Calculated properties

| Formula | Symmetry | System | Functional | Remark | Surface energy γ [J/m^2] |
|---|---|---|---|---|---|
| Fe2Ir5Ni2 | C2/m | (100) surface, 10.5 Å film | DFT-HSE06 | not the ground state; doubtful: it includes the strain energy of another functional's geometry | 3.03 |
| monoclinic Ni1 Pt1 Sb4(110) | P2/m | 12.6 Å film | rVV10 | doubtful: it includes the strain energy of another functional's geometry | 0.79 |
| hexagonal Mo1 N3 Ta2(10-10) | P-62m | 13.4 Å film | DFT-r2SCAN | - | 2.88 |
| monoclinic Au1 Pd3 Sn1(001) | C2/c | 4.6 Å film | MACE-MPA-0 (machine-learned potential) | - | 0.89 |
| trigonal In2 Rh2 Sn1(10-10) | P-3m1 | 11.5 Å film | DFT (LDA) | doubtful: it includes the strain energy of another functional's geometry | 1.61 |
| tetragonal Fe2 Ge2 Yb1(100) | I4/mmm | 7.7 Å film | DFT-PBEsol | - | 1.69 |
| monoclinic Au1 Bi1 Ca1 Se3(010) | P21/m | 4.0 Å film | DFT-r2SCAN | doubtful: it includes the strain energy of another functional's geometry | 0.30 |
| orthorhombic Hf1 N1 Ti2(100) | Cmmm | 9.1 Å film | r2SCAN+SOC | - | 2.06 |
| CeNi2As2 | P4/nmm | (100) surface, 8.3 Å film | DFT-HSE06 | doubtful: it includes the strain energy of another functional's geometry | 1.07 |
| hexagonal Hf1 N1(10-10) | P63/mmc | 5.4 Å film | PET-MAD-S 1.6 (machine-learned potential) | - | 2.38 |
| Cu2ZnSiSSe3 | Cm | (010) surface, 11.5 Å film | DFT-PBEsol | - | 0.56 |
| hexagonal Bi1 In1 N2 Ti4(11-20) | P-6m2 | 6.4 Å film | DFT-HSE06 | doubtful: it includes the strain energy of another functional's geometry | 1.35 |